Simulation summary

| formula | case | theory | remark | ΔE‡ from the separately adsorbed reactants [eV] |
|---|---|---|---|---|
| H transfer from adsorbed CH3OH to adsorbed acac, giving Hacac* + CH3O*, on Ir(100) | Hacac: acetylacetone (enol), acac: acetylacetonate | rev-vdW-DF2 | this method missed its lab check; close to its periodic image, so may depend on the cell's size | 0.47 |
| the reaction MoH2Cp2* + H* → MoH2(Cp)* + CpH* on Mo(110) precovered with 11.4 H per nm² | 1.75 nm² cell | RPBE//rev-vdW-DF2 | an adsorbate's ring lies on the surface, and has nearly left its metal; an adsorbed state may be short-lived; the barrier may be far too high, as the path may not begin at the reactant's lowest pose; the barrier may be too low, as DFT didn't follow the whole path; DFT didn't follow the whole path | 1.93 |